DFT results

When AsH3 adsorption on the pristine TiN(111) slab with Ti termination (coverage 1.08 per nm², intact) is calculated with r2SCAN+rVV10 (remark: the slab's magnetism is unchecked; the slab's magnetism is probably much exaggerated; at best metastable, as a reacted form is lower in r2SCAN+rVV10), the deformation energy of the surface is 0.00 eV, the deformation energy of the adsorbate is 0.02 eV, the interaction energy of the deformed adsorbate and surface is -1.04 eV, the nonlocal dispersion term of the adsorption energy is -0.21 eV, the zero-point energy change on adsorption is 0.04 eV and the highest harmonic wavenumber of the adsorbate is 2144 cm-1.

We ran r2SCAN+rVV10 on Ta(NtBu)(NEt2)3 adsorbed on chlorinated monoclinic HfO2(-111), with 2.3 terminal Cl and 6.9 bridging Cl per nm² (coverage 0.57 per nm², intact) and found that its deformation energy of the surface is 0.01 eV, its deformation energy of the adsorbate is 0.02 eV, its interaction energy of the deformed adsorbate and surface is -0.99 eV and its nonlocal dispersion term of the adsorption energy is -0.82 eV.

When Ti(NMe2)4 adsorbed on W(110), with half a layer of O in threefold hollows (2×1) (coverage 0.88 per nm², intact) is calculated with r2SCAN+rVV10 (remark: at best metastable, as a reacted form is lower in r2SCAN+rVV10), the deformation energy of the surface is 0.64 eV, the deformation energy of the adsorbate is 2.54 eV, the interaction energy of the deformed adsorbate and surface is -5.14 eV and the nonlocal dispersion term of the adsorption energy is -1.35 eV.

When the SiH2Cl2/TaC(100) adsorption system with a bare substrate (coverage 0.78 per nm², intact) is calculated with r2SCAN+rVV10 (remark: at best metastable, as a reacted form is lower in r2SCAN+rVV10), the deformation energy of the surface is 0.49 eV, the deformation energy of the adsorbate is 2.65 eV, the interaction energy of the deformed adsorbate and surface is -5.04 eV, the nonlocal dispersion term of the adsorption energy is -0.48 eV, the zero-point energy change on adsorption is 0.01 eV and the highest harmonic wavenumber of the adsorbate is 1531 cm-1.